With transition-state theory on r2SCAN+rVV10, we obtain for a lone iridium adatom at an A step on Ir(111) whose edge has indium in every second site (remark: this method missed its lab check on barriers; the adatom is metastable, as it's lower once it enters or rearranges the surface; the added element's arrangement is assumed; the prefactor is assumed, and may be tenfold off; only a scale, as the barrier is under 3 kT) a rate per path of descending the step by exchange (400 °C) of 1.6e+11 s⁻¹.
With transition-state theory on RPBE with PBEsol's prefactor, we obtain for a single titanium adatom at the B-type step edge, with its triangular microfacet, on platinum (111) (remark: the same calculation in r2SCAN+rVV10 missed its lab check on barriers; the adatom is metastable, as it's lower once it enters or rearranges the surface; the program warned about an electronic state; the prefactor is assumed, and may be tenfold off; only a scale, as the barrier is under 3 kT) a rate per path of descending the step by exchange (25 °C) of 2.1e+11 s⁻¹, a rate per path of descending the step by exchange (100 °C) of 3.8e+11 s⁻¹, a rate per path of descending the step by exchange (250 °C) of 7.5e+11 s⁻¹ and a rate per path of descending the step by exchange (400 °C) of 1.1e+12 s⁻¹.
With transition-state theory on PBEsol, we obtain for the isolated Al adatom on Zr(0001) at an A step (square microfacet) (remark: the same calculation in r2SCAN+rVV10 missed its lab check on barriers; the prefactor is assumed, and may be tenfold off; only a scale, as the barrier is under 3 kT) a rate per path of descending the step by exchange (250 °C) of 3.6e+11 s⁻¹ and a rate per path of descending the step by exchange (400 °C) of 6.1e+11 s⁻¹.
Calculations on a single Ta adatom at a close-packed step of V(110) with transition-state theory on PBEsol (remark: the same calculation in r2SCAN+rVV10 missed its lab check on barriers; the adatom is metastable, as it's lower once it enters or rearranges the surface; the prefactor is assumed, and may be tenfold off; only a scale, as the barrier is under 3 kT) yield a rate per path of descending the step by exchange (25 °C) of 8.2e+10 s⁻¹, a rate per path of descending the step by exchange (100 °C) of 1.5e+11 s⁻¹, a rate per path of descending the step by exchange (250 °C) of 2.8e+11 s⁻¹ and a rate per path of descending the step by exchange (400 °C) of 4e+11 s⁻¹.
With transition-state theory on RPBE with PBEsol's prefactor, we obtain for a single gold adatom at the B-type step edge, with its triangular microfacet, on palladium (111) (remark: the same calculation in r2SCAN+rVV10 missed its lab check on barriers; the slab's magnetism may be an artefact; the prefactor is assumed, and may be tenfold off) a rate per path of descending the step by exchange (25 °C) of 220000 s⁻¹, a rate per path of descending the step by exchange (100 °C) of 5e+06 s⁻¹, a rate per path of descending the step by exchange (250 °C) of 1.8e+08 s⁻¹ and a rate per path of descending the step by exchange (400 °C) of 1.3e+09 s⁻¹.
Calculations on a single Al adatom at a close-packed step of Ta(110) with transition-state theory on r2SCAN+rVV10 with PBEsol's prefactor (remark: this method missed its lab check on barriers; the program warned about an electronic state; the slab's magnetism may be an artefact; the prefactor is assumed, and may be tenfold off) yield a rate per path of descending the step by exchange (25 °C) of 68000 s⁻¹, a rate per path of descending the step by exchange (100 °C) of 2.5e+06 s⁻¹, a rate per path of descending the step by exchange (250 °C) of 1.6e+08 s⁻¹ and a rate per path of descending the step by exchange (400 °C) of 1.5e+09 s⁻¹.
With transition-state theory on r2SCAN+rVV10 with PBEsol's prefactor, we obtain for a single zirconium adatom at the B-type step edge, with its triangular microfacet, on ruthenium (0001) (remark: this method missed its lab check on barriers; the program warned about an electronic state; the slab's magnetism may be an artefact; the prefactor is assumed, and may be tenfold off) a rate per path of descending the step by exchange (25 °C) of 13 s⁻¹, a rate per path of descending the step by exchange (100 °C) of 2500 s⁻¹, a rate per path of descending the step by exchange (250 °C) of 990000 s⁻¹ and a rate per path of descending the step by exchange (400 °C) of 2.7e+07 s⁻¹.
With transition-state theory on r2SCAN+rVV10, we obtain for a single Cr adatom at a close-packed step of Cu(100) (remark: this method missed its lab check on barriers; the prefactor is assumed, and may be tenfold off) a rate per path of descending the step by exchange (25 °C) of 64 s⁻¹, a rate per path of descending the step by exchange (100 °C) of 9000 s⁻¹, a rate per path of descending the step by exchange (250 °C) of 2.5e+06 s⁻¹ and a rate per path of descending the step by exchange (400 °C) of 5.8e+07 s⁻¹.
With transition-state theory on PBEsol with r2SCAN+rVV10's prefactor, we obtain for a single aluminum adatom at the B-type step edge, with its triangular microfacet, on silver (111) (remark: the same calculation in r2SCAN+rVV10 missed its lab check on barriers; the adatom is metastable, as it's lower once it enters or rearranges the surface; the prefactor is assumed, and may be tenfold off; only a scale, as the barrier is under 3 kT) a rate per path of descending the step by exchange (25 °C) of 1.9e+12 s⁻¹, a rate per path of descending the step by exchange (100 °C) of 2e+12 s⁻¹, a rate per path of descending the step by exchange (250 °C) of 2.2e+12 s⁻¹ and a rate per path of descending the step by exchange (400 °C) of 2.3e+12 s⁻¹.
With transition-state theory on RPBE with r2SCAN+rVV10's prefactor, we obtain for the isolated In adatom on Au(111) at an A step (square microfacet) (remark: the same calculation in r2SCAN+rVV10 missed its lab check on barriers; the prefactor is assumed, and may be tenfold off) a rate per path of descending the step by exchange (25 °C) of 2e+10 s⁻¹ and a rate per path of descending the step by exchange (100 °C) of 4.4e+10 s⁻¹.
Calculations on the isolated Mg adatom on Ni(111) at an A step (square microfacet) with transition-state theory on r2SCAN+rVV10 with RPBE's prefactor (remark: this method missed its lab check on barriers; the prefactor is assumed, and may be tenfold off) yield a rate per path of descending the step by exchange (25 °C) of 0.00059 s⁻¹, a rate per path of descending the step by exchange (100 °C) of 0.78 s⁻¹, a rate per path of descending the step by exchange (250 °C) of 2800 s⁻¹ and a rate per path of descending the step by exchange (400 °C) of 270000 s⁻¹.
With transition-state theory on RPBE with r2SCAN+rVV10's prefactor, we obtain for a single Mn adatom at an A step (with a square microfacet) of Mg(0001) (remark: the same calculation in r2SCAN+rVV10 missed its lab check on barriers; the adatom is metastable, as it's lower once it enters or rearranges the surface; the prefactor is assumed, and may be tenfold off; only a scale, as the barrier is under 3 kT) a rate per path of descending the step by exchange (25 °C) of 8.9e+11 s⁻¹, a rate per path of descending the step by exchange (100 °C) of 9.6e+11 s⁻¹, a rate per path of descending the step by exchange (250 °C) of 1e+12 s⁻¹ and a rate per path of descending the step by exchange (400 °C) of 1.1e+12 s⁻¹.
With transition-state theory on RPBE, we obtain for a single Zn adatom at an A step (with a square microfacet) of Co(0001) (remark: the same calculation in r2SCAN+rVV10 missed its lab check on barriers; the prefactor is assumed, and may be tenfold off) a rate per path of descending the step by exchange (25 °C) of 3.4 s⁻¹, a rate per path of descending the step by exchange (100 °C) of 710 s⁻¹, a rate per path of descending the step by exchange (250 °C) of 310000 s⁻¹ and a rate per path of descending the step by exchange (400 °C) of 8.9e+06 s⁻¹.